Simulation summary

2H-AlN, Sc substituting for Al adjacent to Ti substituting for Al, charge 0, spin 1/2, about Cs symmetry, nucleus: Sc with 4 N at 2.03 to 2.09 Å, part of the defect, 3.12 Å from the atom with the most spin; HSE06 (remark: transition-metal guests' couplings missed their lab check); isotropic ⁴⁵Sc hyperfine coupling constant A_iso -5.77 MHz; anisotropic hyperfine constant b of ⁴⁵Sc (A∥ = a + 2b) 2.46 MHz